Calculated properties

Hf at the Σ13 symmetric tilt grain boundary of bcc Mo with boundary plane (510) and tilt axis [001], solute swapped for a Mo atom 1.3 Å from the plane of the boundary, one per 0.76 nm² of boundary area by r²SCAN (remark: this method missed its lab check) => ΔE_seg (bulk Mo substitutional reference, negative = exothermic segregation) 0.24 eV
silver at the coincidence-lattice interface of molybdenum (110) with the (0001) face of β-phase Si3N4, most stable interstitial site, 1.05 nm² per solute atom, 15:2 coincidence of surface unit cells, 19.5° in-plane rotation, strain in Si3N4 of 3.6% and 1.5% by r²SCAN (remark: not checked against measurements; an idealized interface, with no sites tried inside the Si3N4) => ΔE_seg (bulk Mo substitutional reference, negative = exothermic segregation) -0.76 eV
silver at the coincidence-lattice interface of molybdenum (110) with the nitrogen-terminated (0001) face of WC-type TaN, solute substitution for Mo at a distance of 3.1 Å from the interface plane, one solute per 1.05 nm², 15:14 surface-cell coincidence, 0.4° rotation, strain on TaN 1.4% and -0.7% by r²SCAN (remark: not checked against measurements; an idealized interface, with no sites tried inside the TaN) => ΔE_seg (bulk Mo substitutional reference, negative = exothermic segregation) -0.51 eV
gold at the coincidence-lattice interface of molybdenum (110) with the nitrogen-terminated (111) face of TiN, 1 solute per 0.98 nm², 14:13 surface unit cell match, twist angle 0.8°, TiN strain 0.2% and -2.7% by GGA-PBEsol (remark: not checked against measurements; an idealized interface, with no sites tried inside the TiN) => impurity segregation energy from substitutional solution in bulk molybdenum, energetically most favourable site (negative if bound) -0.84 eV